## Mg2RhBi intermetallic (P4/mmm)
r²SCAN results
resistivity times mean free path along worst axis: 14.7 ×10⁻¹⁶ Ω m²